Task: estimate the r2SCAN result for monoclinic Al$_{4}$FeY (P2$_{1}$/m, monoclinic).
Answer: density 4.02 g/cm³, energy above competing phases 98 meV/atom, cohesive energy 4.20 eV/atom and states at Fermi level 0.33 per eV per atom